Formula; Symmetry; Functional; Remark; m_e* [m0]
Ra₂ZnF₆; P3̄m1, No. 164; DFT-r2SCAN; -; 0.40
B₂NP; R3m, No. 160; TASK; -; 0.38
MgY₂HfO₆; R3̄, No. 148; TASK; -; 1.84
Hg₂InAlBr₄; Cm, No. 8; DFT-r2SCAN; -; 0.55
MgB₂SiN₄; I4̄2m, No. 121; DFT-PBEsol; -; 0.45
Al₄SeS₃; Cm, No. 8; rVV10; doubtful; 0.46
Ag₂PbSnS₂Se₂; C2, No. 5; TPSS; -; 0.50
SrGe₂S₃; P3̄m1, No. 164; DFT-r2SCAN; -; 0.26